Calculated properties

Q: What does LDA give for Pt5Ni3 (Cmm2)?
A: The DOS near E_F (about ±0.2 eV) is 1.819 states/eV per atom, the spin polarization ratio near the Fermi energy is -41.39 % and the maximum local spin moment is 0.733 Bohr magnetons.

Q: What does PBE give for HfTiC (R3m) (-0.5% biaxial strain in the (0001) plane)?
A: The DOS near E_F (about ±0.2 eV) is 0.613 states/eV per atom, the avg. Fermi velocity v_F is 3.110 10⁵ m/s, the ΔE vs. the undeformed cell is 0.794 meV/atom and the ⟨σ_∥⟩ (tension positive) is -1.664 GPa.